{"compound": "Al-terminated NiAl(100) with one Ni atom 4.3 Å below the surface replaced by Zn", "method": "rev-vdW-DF2", "height of Zn above the clean surface's top atoms [Å]": -4.23, "displacement of Zn from the lattice site [Å]": 0.07, "distance from Zn to the nearest Al [Å]": 2.58, "distance from Zn to the nearest Ni [Å]": 2.76, "Bader charge of Zn [e]": -0.91, "largest displacement of a host atom [Å]": 0.16}
{"compound": "Si/Ti-terminated (131) surface of C54-structured TiSi2 containing one Zn-on-Si point defect at a depth of 2.8 Å", "system": "axes a < b < c", "method": "rev-vdW-DF2", "height of Zn above the clean surface's top atoms [Å]": -2.85, "displacement of Zn from the lattice site [Å]": 0.05, "distance from Zn to the nearest Si [Å]": 2.53, "distance from Zn to the nearest Ti [Å]": 2.62, "Bader charge of Zn [e]": -0.23, "largest displacement of a host atom [Å]": 0.11}
{"compound": "Zn_Sc defect in the topmost plane of the Sc-terminated (010) surface of ScSi", "system": "axes c < a < b", "method": "rev-vdW-DF2", "height of Zn above the clean surface's top atoms [Å]": -0.35, "displacement of Zn from the lattice site [Å]": 0.35, "distance from Zn to the nearest Si [Å]": 2.67, "distance from Zn to the nearest Sc [Å]": 2.91, "Bader charge of Zn [e]": 0.12, "largest displacement of a host atom [Å]": 0.06}